MnTi2SnO6 in R3 was studied in DFT-LDA (remark: doubtful), where its hole effective mass (harmonic mean over directions) equals 1.903 m_e.

Within HSE03, NaMnO2 in P-1 (at 4.5 GPa) is found to have a calculated bandgap energy of 3.3 eV.

Within Stillinger-Weber (force field), Hg6S3Se2Te in P3m1, trigonal is found to have a bulk modulus B of 56 GPa.

Sb2O3 (antimony sesquioxide) in Pccn, orthorhombic was studied in DFT (PBEsol), where its conduction-band effective mass equals 0.52 m_e.

In experiments on SiO2 (amorphous), the electron mass is 0.5 m_e (film, tunnelling effective mass, thermally grown thin oxide, Fowler-Nordheim tunnelling). SiO2 in Ima2 (+1% biaxial strain in the (001) plane) was studied in r2SCAN meta-GGA, where its conduction-band effective mass equals 0.60 m_e.

Within optB88-vdW, ordered Ge0.2Si0.8 in R-3m, rhombohedral (-0.75% uniaxial strain along [1-100]) is found to have a cell volume per atom of 21 A^3/atom.

Al3P2As in P3m1, trigonal was studied in DFT (PBE), where its formation energy from the elements equals -0.6 eV atom⁻¹.

ordered ZnS0.5Se0.5 in Ima2, orthorhombic was studied in Stillinger-Weber (force field), where its energy relative to the R3m ordering equals -0.717 meV/atom.

TaMo3As4 in P-6m2, hexagonal (+1% uniaxial strain along [0001]) was studied in DFT (PBE), where its a-axis length equals 6.723 Å, its c-axis length equals 3.416 Å, its D_calc equals 9.542 g/cm3, its mean nearest-neighbour distance equals 2.580 Å, its shortest center-to-vertex distance in the Ta coordination polyhedron equals 2.609 Å and its longest center-to-vertex distance in the Ta coordination polyhedron equals 2.609 Å.

Zr3Ti4N7 in R3m was studied in DFT (PBE), where its D(E) averaged from about 0.4 eV below to about 0.4 eV above E_F equals 0.397 states/eV per atom.

Sc2GaAlO6 in Cm, monoclinic (-0.75% uniaxial strain along [100]) was studied in optB88-vdW (remark: doubtful), where its hole effective mass (harmonic mean over directions) equals 1.859 m_e.

Within rev-vdW-DF2, ordered W0.5Mo0.5Te2 in P-6m2, hexagonal (-1.6% biaxial strain in the (0001) plane) is found to have a calculated bandgap energy of 0.7 eV.

Na2Hg2CSe in P-6m2, hexagonal was studied in DFT-LDA, where its a-axis length equals 4.312 Å, its c-axis length equals 7.756 Å, its D_calc equals 7.156 g/cm3 and its mean nearest-neighbour distance equals 2.645 Å.

Cs2ClBr in P4/mmm was studied in SCAN, where its cell volume per atom equals 37 A^3/atom.

Within DFT (PBE), ZrTa2C3 in C2/m is found to have a formation energy from the elements of -0.8 eV atom⁻¹.

K2TaNbO6 in R3m, rhombohedral (-2.25% biaxial strain in the (0001) plane) was studied in rev-vdW-DF2, where its calculated smallest valence-to-conduction band gap at the same k-point equals 1.826 eV.